{"formula": "Nb at the bcc Mo Σ17 (530)[001] symmetric tilt grain boundary", "case": "one solute per 0.87 nm² of boundary area", "xc": "GGA-PBEsol", "remark": "the same calculation in r2SCAN missed its lab check", "segregation energy at the preferred site with respect to the substitutional position in bulk Mo (negative = exothermic) [eV]": -0.17}